First-principles data

We ran PBE+D3(BJ) on PbSiAs2 (R3m) and found that its density of states within about 0.2 eV of the Fermi level is 0.145 states/eV per atom. We ran HSE06 on FeAlNAs (P3m1) (remark: not the ground state) and found that its calculated band gap is 0.0 eV. We ran PBE+D3(BJ) on Mo4S5Te3 (Pm) and found that its shortest distance from Te to its first shell of neighbours is 2.692 Å and its longest distance from Te to its first shell of neighbours is 2.704 Å. We ran PBE+U on AgCuCo2F6 (P2_1/m) and found that its formation energy is -1.8 eV/atom.